compound & system & theory & remark & result \\
\hline
bare C54-TiSi2(001) & surface Ti atom (bonded to 7 Si, and to N of the adsorbate; 0.2 Å above the adsorbate-free surface's top heavy atom; one of 2 alike) beside reacted Sn(NMe2)4 (split into C2H6NSn (on Si and Ti), 2 × C2H6N (on Ti) and C2H6N (on Si)), coverage 0.64 per nm² & r²SCAN+rVV10 & the thin slab distorts; the surface is metastable, as it has a lower form; other products may be lower & shortest Ti-Si bond distance 2.67 Å; longest Ti–Si bond length 2.85 Å; bond length between surface Ti and adsorbate N 2.01 Å \\
m-ZrO2 & native O interstitial, ground-state configuration in each charge state & r2SCAN meta-GGA & not checked against measurements & trace of the relaxation volume tensor for q = -2, EF at the VBM 3.6 Å³; relaxation volume ΔV_rel of the -2 charge state, Fermi energy at the conduction band edge 3.3 Å³; strain derivative of the defect formation energy, dE_f/dε, for biaxial tension in the (001) plane, q = -2, EF at the VBM 23 meV/%; dE^f/dε under [100] uniaxial tension, charge state -2, EF = EV -13 meV/% \\
the third transition state in the aqueous cleavage of the Si-O bond of Si(OH)3-OH by H2O2 (keeping its O-O bond) & 3 further explicit waters, etchant at 1 mol/L, associative path; at this point: Si-O breaks & B3LYP-D4/C-PCM & - & interatomic distance r(Si-O) for the bond to the departing group 2.305 Å; abs(ν_imag) 151 cm-1 \\
amorphous In-Ga-Zn oxide (In:Ga:Zn = 2:2:1) & O atom (bonded to 3 Ga; 2.76 Å from the defect) at interstitial H (charge -1; as a hydroxyl; nearest metals Zn at 2.3 Å, Zn at 2.4 Å, Ga at 2.7 Å, Zn at 2.7 Å and Ga at 2.7 Å) & r2SCAN meta-GGA & such values missed their lab check; a learned potential made the glass; the structure isn't a minimum in HSE06; metals trap two of the electrons, and in HSE06 such forms are almost never as stable as charge +1 & ¹⁷O quadrupole coupling C_Q (eQV_zz/h) 4.74 MHz; asymmetry parameter of the nuclear quadrupole interaction 0.20 \\